Relaxed structures from a DFT study of P on Si's site next to a vacancy of Si in SiC (P63mc); 4H polytype

They can include metastable forms, forms that only their symmetry keeps from distorting, and reference structures, such as a clean host or a free molecule. Many lattices were held, and may come from another functional. Learned potentials proposed many of the starting structures, and made any amorphous part.

A supercell with the defect (48 C, 1 P and 46 Si atoms, charge -2, net moment 1 μB), relaxed in r2SCAN:
95
Lattice="9.2337 5.3311 0 -9.2337 5.3311 0 0 5.3311 10.0772" pbc="T T T"
Si 1.542 2.66 0
Si -6.146 5.326 0.005
Si 0.005 5.334 0.001
Si 3.088 5.314 0.012
Si 4.634 7.992 0.014
C -1.54 2.655 1.872
C 1.538 2.664 1.895
C -6.157 5.328 1.899
C -3.077 5.33 1.888
C 0.001 5.33 1.896
C 3.074 5.327 1.899
C -4.621 7.996 1.888
C -1.541 7.998 1.887
C 1.536 7.996 1.89
C 4.619 8 1.9
C -0.013 10.664 1.873
C 6.145 5.339 2.034
Si -0.009 1.768 2.508
Si -4.612 4.44 2.522
Si -1.541 4.429 2.503
Si 1.542 4.442 2.522
Si 4.658 4.463 2.501
Si -6.148 7.113 2.515
Si -3.079 7.119 2.506
Si -0.011 7.115 2.51
Si 3.083 7.104 2.516
Si 6.158 7.059 2.504
Si -1.589 9.799 2.489
Si 1.525 9.778 2.508
C -1.537 4.441 4.403
C 1.532 4.441 4.424
C -6.159 7.106 4.416
C -3.079 7.111 4.407
C 0.003 7.105 4.412
C 3.081 7.106 4.415
C 6.158 7.135 4.429
C -4.641 9.762 4.429
C -1.52 9.759 4.431
C 1.541 9.77 4.41
C 4.625 9.783 4.424
C -0.002 12.432 4.41
Si -3.063 5.341 5.038
Si -0.01 5.332 5.024
Si 3.079 5.326 5.046
Si -7.7 7.992 5.039
Si -4.622 8.004 5.038
Si -1.539 7.996 5.026
Si 1.542 7.995 5.038
Si 4.625 8.002 5.046
Si 7.691 7.997 5.043
Si -3.079 10.666 5.002
Si -0.003 10.653 5.043
Si 3.079 10.662 5.035
C -0.043 5.35 6.925
C -1.545 7.949 6.928
C -4.615 7.995 6.922
C 1.536 7.996 6.929
C 4.613 8.01 6.918
C -6.168 10.666 6.934
C -3.074 10.659 6.918
C 0.003 10.654 6.932
C 3.091 10.659 6.918
C 6.222 10.691 6.942
C -1.528 13.328 6.916
C 1.537 13.333 6.93
P -1.512 6.239 7.61
Si 1.534 6.229 7.584
Si -6.153 8.886 7.568
Si -3.09 8.885 7.563
Si 0.005 8.88 7.581
Si 3.086 8.886 7.566
Si 6.165 8.872 7.62
Si 1.546 11.549 7.57
Si -4.613 11.562 7.572
Si -1.54 11.557 7.571
Si 4.636 11.552 7.571
Si -0.017 14.209 7.569
C -1.359 6.33 9.295
C 6.145 8.727 9.39
C 4.455 11.64 9.394
C 1.562 6.209 9.469
C -6.156 8.885 9.461
C -3.073 8.889 9.451
C 0.015 8.909 9.467
C 3.074 8.876 9.455
C -4.63 11.528 9.462
C -1.518 11.538 9.462
C 1.538 11.552 9.462
C -0.001 14.214 9.452
Si -0.031 5.342 10.044
Si -1.533 7.97 10.044
Si 4.655 8.014 10.059
Si -3.072 10.669 10.067
Si 1.538 13.327 10.073
Si -1.585 13.356 10.06

A supercell with the defect (48 C, 1 P and 46 Si atoms, charge -2, net moment 1 μB), relaxed in HSE06:
95
Lattice="9.2337 5.3311 0 -9.2337 5.3311 0 0 5.3311 10.0772" pbc="T T T"
Si -4.601 2.668 0.016
Si 1.542 2.658 0
Si -6.147 5.325 0.005
Si 0.006 5.333 0.002
Si 3.085 5.312 0.014
C -1.54 2.655 1.871
C 1.538 2.663 1.896
C -6.157 5.327 1.9
C -3.077 5.33 1.888
C 0.002 5.33 1.897
C 3.074 5.326 1.9
C -4.621 7.995 1.889
C -1.54 7.997 1.887
C 1.537 7.995 1.891
C 4.619 8 1.902
C -0.014 10.663 1.873
C 6.145 5.338 2.038
Si -0.009 1.768 2.508
Si -4.612 4.441 2.523
Si -1.54 4.429 2.502
Si 1.542 4.441 2.523
Si 4.658 4.462 2.504
Si -6.148 7.112 2.515
Si -3.079 7.118 2.506
Si -0.011 7.114 2.51
Si 3.083 7.103 2.516
Si 6.158 7.059 2.506
Si -1.589 9.797 2.491
Si 1.524 9.777 2.508
C -1.537 4.441 4.403
C 1.532 4.44 4.425
C -6.159 7.105 4.416
C -3.079 7.111 4.407
C 0.003 7.105 4.412
C 3.081 7.106 4.415
C 6.158 7.137 4.43
C -4.642 9.762 4.43
C -1.519 9.758 4.431
C 1.54 9.77 4.411
C 4.625 9.783 4.425
C -0.001 12.432 4.411
Si -3.063 5.341 5.038
Si -0.01 5.331 5.024
Si 3.079 5.326 5.047
Si -7.7 7.992 5.039
Si -4.622 8.004 5.037
Si -1.539 7.996 5.025
Si 1.542 7.995 5.038
Si 4.625 8.002 5.045
Si 7.692 7.997 5.042
Si -3.079 10.665 4.999
Si -0.002 10.653 5.043
Si 3.079 10.661 5.034
C -0.045 5.351 6.925
C -1.544 7.946 6.928
C -4.615 7.996 6.921
C 1.536 7.996 6.93
C 4.613 8.011 6.918
C -6.169 10.667 6.935
C -3.074 10.659 6.917
C 0.003 10.654 6.933
C 3.091 10.66 6.918
C 6.225 10.693 6.942
C -1.527 13.329 6.915
C 1.537 13.334 6.93
P -1.512 6.239 7.606
Si 1.532 6.229 7.585
Si -6.153 8.887 7.568
Si -3.089 8.886 7.562
Si 0.005 8.879 7.582
Si 3.086 8.886 7.567
Si 6.167 8.871 7.621
Si 1.546 11.549 7.57
Si -4.612 11.563 7.573
Si -1.541 11.558 7.571
Si 4.637 11.553 7.565
Si -0.017 14.21 7.57
C -1.356 6.333 9.29
C 6.146 8.724 9.389
C 4.45 11.646 9.391
C 1.562 6.208 9.47
C -6.157 8.885 9.461
C -3.072 8.89 9.451
C 0.017 8.909 9.467
C 3.075 8.875 9.456
C -4.63 11.526 9.463
C -1.516 11.536 9.463
C 1.539 11.552 9.462
C -0.001 14.213 9.452
Si -0.031 5.342 10.042
Si -1.531 7.971 10.042
Si 4.658 8.011 10.057
Si -3.071 10.67 10.067
Si 1.538 13.327 10.073
Si -1.586 13.353 10.058

A supercell with the defect (48 C, 1 P and 46 Si atoms, charge -2, net moment 1 μB), relaxed in PBEsol:
95
Lattice="9.2337 5.3311 0 -9.2337 5.3311 0 0 5.3311 10.0772" pbc="T T T"
Si 1.53 2.671 0
Si 4.614 2.696 0.001
Si -6.147 5.339 0.004
Si -0.005 5.347 0
Si -1.552 8.028 0.007
C -1.543 2.652 1.868
C 1.534 2.665 1.896
C -6.154 5.331 1.899
C -3.079 5.331 1.886
C -0.003 5.33 1.896
C 3.075 5.329 1.892
C -4.626 7.996 1.894
C -1.535 7.995 1.898
C 1.54 7.996 1.891
C 4.62 7.994 1.891
C -0.009 10.663 1.877
C 6.159 5.315 2.031
Si -0.01 1.769 2.511
Si -4.612 4.432 2.516
Si -1.543 4.426 2.501
Si 1.544 4.446 2.517
Si 4.651 4.463 2.501
Si -6.155 7.111 2.52
Si -3.081 7.115 2.508
Si -0.002 7.109 2.515
Si 3.088 7.101 2.513
Si 6.156 7.055 2.491
Si -1.573 9.791 2.508
Si 1.529 9.777 2.509
C -1.539 4.44 4.399
C 1.532 4.441 4.422
C -6.161 7.105 4.417
C -3.081 7.113 4.406
C 0.004 7.103 4.414
C 3.081 7.108 4.416
C 6.158 7.131 4.419
C -4.642 9.764 4.424
C -1.514 9.755 4.437
C 1.54 9.771 4.409
C 4.625 9.782 4.419
C -0.003 12.434 4.414
Si -3.066 5.343 5.035
Si -0.01 5.328 5.024
Si 3.077 5.328 5.047
Si -7.699 7.994 5.042
Si -4.624 8.005 5.04
Si -1.538 7.992 5.03
Si 1.542 7.996 5.039
Si 4.625 8.003 5.039
Si 7.688 7.997 5.038
Si -3.079 10.662 4.995
Si 0.001 10.654 5.048
Si 3.079 10.661 5.037
C -0.047 5.35 6.926
C -1.548 7.944 6.929
C -4.616 7.998 6.915
C 1.532 7.998 6.93
C 4.616 8.015 6.921
C -6.172 10.671 6.936
C -3.076 10.66 6.912
C 0 10.658 6.937
C 3.087 10.657 6.913
C 6.218 10.707 6.936
C -1.536 13.333 6.921
C 1.537 13.336 6.932
P -1.514 6.237 7.605
Si 1.527 6.232 7.587
Si -6.148 8.886 7.574
Si -3.095 8.884 7.56
Si -0.003 8.881 7.581
Si 3.079 8.894 7.566
Si 6.162 8.905 7.584
Si -4.615 11.564 7.564
Si -1.545 11.557 7.566
Si 1.549 11.551 7.578
Si 4.614 11.563 7.608
Si -0.013 14.213 7.57
C -1.362 6.321 9.296
C 6.145 8.746 9.403
C -3.081 8.895 9.447
C 4.481 11.617 9.393
C 1.557 6.221 9.473
C -6.15 8.906 9.464
C -0.002 8.917 9.467
C 3.061 8.89 9.455
C -4.622 11.554 9.457
C -1.541 11.557 9.461
C 1.518 11.554 9.465
C 0.004 14.221 9.456
Si -0.026 5.349 10.049
Si -1.546 7.972 10.041
Si -3.08 10.669 10.067
Si 3.105 10.682 10.065
Si 1.549 13.33 10.072
Si 4.626 13.282 10.066

A supercell with the defect (48 C, 1 P and 46 Si atoms, charge -2, net moment 1 μB), relaxed in RPBE:
95
Lattice="9.2337 5.3311 0 -9.2337 5.3311 0 0 5.3311 10.0772" pbc="T T T"
Si 1.531 2.672 -0.001
Si 4.613 2.697 0.003
Si -6.148 5.34 0.004
Si -0.005 5.347 0
Si -1.55 8.027 0.009
C -1.544 2.652 1.868
C 1.534 2.666 1.896
C -6.154 5.331 1.899
C -3.08 5.331 1.886
C -0.003 5.33 1.896
C 3.076 5.329 1.892
C -4.625 7.997 1.895
C -1.535 7.996 1.898
C 1.539 7.996 1.892
C 4.62 7.993 1.89
C -0.01 10.664 1.877
C 6.159 5.314 2.017
Si -0.011 1.77 2.51
Si -4.613 4.432 2.516
Si -1.543 4.426 2.501
Si 1.545 4.446 2.517
Si 4.653 4.465 2.5
Si -6.155 7.111 2.52
Si -3.081 7.115 2.509
Si -0.002 7.11 2.516
Si 3.088 7.101 2.513
Si 6.155 7.052 2.489
Si -1.576 9.793 2.506
Si 1.529 9.778 2.509
C -1.54 4.44 4.4
C 1.532 4.442 4.422
C -6.161 7.106 4.417
C -3.081 7.113 4.406
C 0.004 7.104 4.414
C 3.08 7.108 4.416
C 6.157 7.13 4.418
C -4.641 9.764 4.423
C -1.515 9.756 4.436
C 1.54 9.771 4.409
C 4.625 9.782 4.419
C -0.003 12.434 4.414
Si -3.067 5.342 5.036
Si -0.01 5.329 5.024
Si 3.077 5.328 5.046
Si -7.699 7.994 5.042
Si -4.624 8.005 5.04
Si -1.538 7.993 5.029
Si 1.542 7.997 5.039
Si 4.625 8.003 5.038
Si 7.688 7.997 5.037
Si -3.08 10.662 4.995
Si 0.001 10.655 5.047
Si 3.079 10.661 5.038
C -0.044 5.349 6.926
C -1.548 7.947 6.929
C -4.616 7.999 6.916
C 1.533 7.999 6.93
C 4.617 8.015 6.921
C -6.171 10.671 6.935
C -3.077 10.66 6.912
C -0.001 10.659 6.936
C 3.087 10.658 6.913
C 6.213 10.705 6.937
C -1.536 13.333 6.922
C 1.538 13.336 6.932
P -1.515 6.236 7.609
Si 1.528 6.233 7.586
Si -6.148 8.887 7.575
Si -3.095 8.885 7.561
Si -0.002 8.882 7.581
Si 3.079 8.895 7.566
Si 6.162 8.906 7.583
Si -4.615 11.564 7.563
Si -1.545 11.557 7.566
Si 1.549 11.551 7.579
Si 4.613 11.564 7.614
Si -0.012 14.212 7.57
C -1.375 6.312 9.305
C 6.147 8.75 9.406
C -3.082 8.894 9.448
C 4.494 11.61 9.399
C 1.556 6.222 9.472
C -6.15 8.907 9.464
C -0.003 8.915 9.466
C 3.062 8.892 9.455
C -4.621 11.557 9.457
C -1.542 11.558 9.46
C 1.518 11.554 9.465
C 0.004 14.222 9.456
Si -0.027 5.349 10.049
Si -1.548 7.97 10.041
Si -3.081 10.668 10.068
Si 3.11 10.686 10.063
Si 1.55 13.331 10.071
Si 4.624 13.277 10.063
